First-principles data

* SrLa2Te2F4 in I4/mmm: DFT-r2SCAN (remark: without LO-TO splitting) highest-frequency Γ mode without LO–TO splitting 360 cm^-1
* Ga7P2As3Sb2 in R3m: PET-MAD-S 1.6+D3(BJ) (machine-learned potential) (remark: without LO-TO splitting) highest-frequency Γ mode without LO–TO splitting 367 cm^-1
* CaPdAl2Ge in I4mm: DFT-PBEsol (remark: without LO-TO splitting) highest-frequency Γ mode without LO–TO splitting 323 cm^-1
* TiHf2TaSi4 in Pmmm: DFT-PBEsol (remark: without LO-TO splitting) highest-frequency Γ mode without LO–TO splitting 369 cm^-1
* Ti2WMoCo8 in P3m1: SevenNet-l3i5 (machine-learned potential) (remark: without LO-TO splitting) highest-frequency Γ mode without LO–TO splitting 406 cm^-1
* Mn5Ni in Amm2: SevenNet-0 (machine-learned potential) (remark: without LO-TO splitting) highest-frequency Γ mode without LO–TO splitting 273 cm^-1
* silicon pyrophosphate (SiP2O7) in P63/m, +1% biaxial strain in the (0001) plane: DFT-PBEsol (remark: without LO-TO splitting) highest-frequency Γ mode without LO–TO splitting 1258 cm^-1; vs measured: unstrained SiP2O7 (cubic, Pa-3): highest zone-centre phonon 1234 cm⁻¹ (polycrystal, Ag mode, Raman spectroscopy)
* Fe4PtNi3 in C2/m: EAM (force field) (remark: without LO-TO splitting) highest-frequency Γ mode without LO–TO splitting 290 cm^-1
* Pt3CuGe6 in R-3m: PET-OMat-S (machine-learned potential) (remark: without LO-TO splitting) highest-frequency Γ mode without LO–TO splitting 246 cm^-1
* NbPt in P4/nmm: DFT-PBEsol (remark: without LO-TO splitting) highest-frequency Γ mode without LO–TO splitting 237 cm^-1
* NpIr2Si2 in P4/nmm: DFT-PBEsol (remark: not the ground state; without LO-TO splitting) highest-frequency Γ mode without LO–TO splitting 461 cm^-1
* CdRuGa in Cmcm: PET-OMat-S (machine-learned potential) (remark: without LO-TO splitting) highest-frequency Γ mode without LO–TO splitting 283 cm^-1
* Zr4Mg in C2/m: PET-OMat-S (machine-learned potential) (remark: without LO-TO splitting) highest-frequency Γ mode without LO–TO splitting 251 cm^-1
* Pb4MgSe4Te in R3m: GFN1-xTB (tight binding) (remark: without LO-TO splitting) highest-frequency Γ mode without LO–TO splitting 229 cm^-1
* Hg2MgSSe2 in P-3m1: DFT-r2SCAN (remark: without LO-TO splitting) highest-frequency Γ mode without LO–TO splitting 241 cm^-1
* Rb2In2PbSn in P4mm: MACE-MPA-0 (machine-learned potential) (remark: without LO-TO splitting) highest-frequency Γ mode without LO–TO splitting 109 cm^-1
* Pb2Cu2Cr2TeS5 in Pm: PET-OMat-S (machine-learned potential) (remark: without LO-TO splitting) highest-frequency Γ mode without LO–TO splitting 288 cm^-1
* C4H8I4Sn in P-421c, at 3 GPa: rVV10 (remark: without LO-TO splitting) highest-frequency Γ mode without LO–TO splitting 3107 cm^-1
* InRhF6 in R-3: PET-MAD-S 1.6 (machine-learned potential) (remark: without LO-TO splitting) highest-frequency Γ mode without LO–TO splitting 588 cm^-1
* xenon difluoride (XeF2) in I4/mmm: MACE-MPA-0+D3(BJ) (machine-learned potential) (remark: without LO-TO splitting) highest-frequency Γ mode without LO–TO splitting 450 cm^-1
* BaSrAg2Te2F2 in P4mm: PET-MAD-S 1.6 (machine-learned potential) (remark: without LO-TO splitting) highest-frequency Γ mode without LO–TO splitting 251 cm^-1
* FeRh4ZnCd2 in P4/mmm: MACE-MPA-0 (machine-learned potential) (remark: not the ground state; without LO-TO splitting) highest-frequency Γ mode without LO–TO splitting 212 cm^-1
* Sr3RuO6 in C2/m: MACE-MPA-0 (machine-learned potential) (remark: without LO-TO splitting) highest-frequency Γ mode without LO–TO splitting 687 cm^-1
* Cu2SiSeS2 in Cc: DFT-PBEsol (remark: without LO-TO splitting) highest-frequency Γ mode without LO–TO splitting 506 cm^-1